First-principles data

RuRh2Ga3 (space group P4/mmm) by TM → electronic density of states near the Fermi level (within about 0.4 eV) 0.333 states/eV per atom
NiB4 (space group R-3m), (11-20) facet, 7.2 Å slab by HSE06 → electronic density of states near the Fermi level (within about 0.2 eV) 0.112 states/eV per atom
Cr4AgZnTe8 (space group F-43m) by r2SCAN+rVV10 → net magnetization 0.83 μB per atom
Ga2Al2P3Sb (space group C2), Sb_Al⁰, pure-element reservoirs, 32-atom supercell by PET-OMat-S (machine-learned potential) → E_form 2.36 eV
BaMg3Ga2 (space group C2/m), (110) facet, 8.8 Å slab by HSE06 → electronic density of states near the Fermi level (within about 0.2 eV) 0.518 states/eV per atom
InGa2P3 (space group P2), V_Ga⁰ (site 3 of 3), pure-element reservoirs, 24-atom supercell by LDA (remark: doubtful: it includes the strain energy of another functional's geometry) → E_form 4.26 eV
TaCu2Al (space group P4mm), Cd_Al, 1-in-8 replacement by PBEsol → electronic density of states near the Fermi level (within about 0.4 eV) 0.422 states/eV per atom
Ta4GeSi, film, in (101) orientation,, thickness ≈ 8 Å, Ti substituted for the outermost Ge by HSE12s+SOC → calculated band gap 0.00 eV
Co6Hf2ZrSi6 (space group C2/m), Zr_Hf⁰, periodic cell with 30 atoms by HSE06 → electronic density of states near the Fermi level (within about 0.4 eV) 0.293 states/eV per atom
SnGe2SeTe2 (space group Cm), (010) surface, 4.2 Å film by LAK → ionisation energy 4.50 eV
Rh2PdSi2 (space group P4/mbm), neutral C interstitial, 30-atom cell, from the pure elements by HSE06 (remark: doubtful: it includes the strain energy of another functional's geometry) → E_form 3.48 eV
rocksalt tin(II) telluride, (11-20) facet, 13.3 Å slab by r2SCAN → ionisation energy 4.48 eV
Ta4NbMo3 (space group Pmmm), Nb_Ta⁰ (next to 6 Mo, 2 Nb and 6 Ta), periodic cell with 32 atoms by HSE06 → electronic density of states near the Fermi level (within about 0.4 eV) 0.805 states/eV per atom
orthorhombic lanthanum gallate, P_O (site 2 of 2), 1-in-24 replacement by r2SCAN+D3(BJ)-ATM → total spin moment ms of the cell 1 μ_B, maximum atom-resolved spin moment 0.393 μ_B
Hf3CN2 (space group P4/mmm) by r2SCAN → lattice parameter a 3.228 Å, length of lattice vector c 13.69 Å
Pb8Te (space group I4/mmm) by r2SCAN → volume 31.2 Å3/atom